Calculated properties

With MACE-MPA-0 (machine-learned potential), we obtain for BiScO2 (space group R-3m, #166) a volume per atom of 16 Å^3/atom. Calculations on Co5RuMoW (space group Amm2, #38) with DFT-PBEsol yield a volume per atom of 12 Å^3/atom. Calculations on HfGe (space group Pnma, #62) with optB88-vdW yield an average DOS within approximately ±0.4 eV of the Fermi level of 0.305 states/eV per atom. Calculations on MoZrHfSe6 (space group R3, #146) with rev-vdW-DF2 yield a net spin moment of 0.2 μB/atom. Calculations on SbOI (space group P4/nmm, #129) with HSE06+D3 yield a volume per atom of 23 Å^3/atom. Calculations on NbNaO3 (space group Pm-3m, #221) with DFT (r2SCAN) (remark: doubtful) yield an electron band mass of 0.42 mₑ. With DFT (r2SCAN), we obtain for InCd2NaS4 (space group Cm, #8) an electron band mass of 0.21 mₑ. With rVV10, we obtain for C6H14Cl4CoSb2 (space group P21/c, #14) a volume per atom of 13 Å^3/atom. With DFT (r2SCAN), we obtain for K3NiO2 (space group P42/mnm) (-2% biaxial strain in the (110) plane) a net spin moment of 0.2 μB/atom. Calculations on CdGaCsCl6 (space group P312, #149) with DFT (LDA) yield a theoretical direct gap Eg,dir of 3.650 eV. With DFT-PBEsol, we obtain for TlAs2 (space group P6/mmm, #191) a ΔEf of 0.3 eV/atom. Calculations on Co2RuSi2 (space group R3m) (on the lattice of Co2NiSi2) with DFT-PBEsol yield a degree of spin polarisation around EF of -20.18 % and a maximum site-projected spin moment of 0.515 μB. With WC, we obtain for Al4CuIr5 (space group P4/mmm, #123) an average DOS within approximately ±0.2 eV of the Fermi level of 0.274 states/eV per atom. Calculations on CdGeIn2O5 (space group P3m1, #156) with rev-vdW-DF2 yield a ΔEf of -1.3 eV/atom. Calculations on beta-PbO2 (+1% isotropic strain within the (110) plane) with DFT-PBEsol yield a strain energy Es of 2.963 meV atom⁻¹ and a mean in-plane stress σ∥ (positive = tensile) of 3.391 GPa. Calculations on MgCd3O (space group Pm-3m, #221) with DFT (r2SCAN) yield a volume per atom of 20 Å^3/atom.